Zr<sub>3</sub>SeS<sub>5</sub>, two-dimensional structure
functional: r2SCAN
E<sub>vac</sub> − E<sub>VBM</sub>: 6.53 eV

AuSn<sub>4</sub>, (001)-oriented slab, film thickness ~10 Å
functional: PBE
lattice parameter a: 6.665 Å
lattice constant b: 11.98 Å
⟨d<sub>NN</sub>⟩: 2.829 Å
thickness d from the bottommost to the topmost atom: 8.875 Å

Pb<sub>3</sub>Si<sub>5</sub>(11-20) surface (R3m, #160), slab thickness = 10.7 Å
functional: PBE
⟨d<sub>NN</sub>⟩: 2.527 Å
separation of the film's two opposite outermost atomic planes: 9.715 Å
minimum interatomic distance: 2.283 Å

PbSiGe<sub>2</sub>(11-20) surface (R3m, #160), slab thickness = 4.2 Å
functional: PBE
remark: doubtful: it includes the strain energy of another functional's geometry
E<sub>surf</sub>: 0.50 J/m^2

ZnCd<sub>4</sub>SSe<sub>2</sub>Te<sub>2</sub> (Cm, #8)
functional: PBE
CBM effective mass: 0.06 m_0

HfZrO<sub>4</sub>(001) surface (P2<sub>1</sub>/m, #11), slab thickness = 7.1 Å
functional: revPBE
remark: doubtful: the cells may differ in a second way, such as a distortion that only some of them made, so their differences needn't come from the stated change
E<sub>vac</sub> − E<sub>VBM</sub>: 5.81 eV

wurtzite GaN (P63mc), (10-10) surface, 11.0 Å film
functional: r2SCAN+rVV10
E<sub>vac</sub> − E<sub>VBM</sub>: 5.90 eV
measured: GaN (P63mc): ionisation energy = 7.5 eV (p-type; sum of electron affinity and band gap)

ZrGeTe<sub>4</sub>(110) surface (Cmc2<sub>1</sub>, #36), slab thickness = 11.6 Å
functional: PET-MAD-S 1.6+D3(BJ) (machine-learned potential)
E<sub>surf</sub>: 0.79 J/m^2

Sn<sub>2</sub>GeSTe<sub>2</sub> (P3m1, #156)
functional: PBEsol
cell volume per atom: 26.8 A^3/atom

SnGeSi<sub>2</sub>O<sub>8</sub> (P-1, #2)
functional: MACE-MPA-0 (machine-learned potential)
E<sub>f</sub>: -2.22 eV atom⁻¹

Zn<sub>2</sub>SSe (P-4m2, #115), point defect V<sub>Zn</sub><sup>0</sup>, 32 atoms per supercell, pure elements as reference
functional: PBE
defect formation enthalpy ΔH<sub>f</sub>: 3.52 eV

ZrSSe (P-3m1), sheet, 3 layers
functional: PBE+D3(BJ)
remark: doubtful
electron affinity (EA): 5.71 eV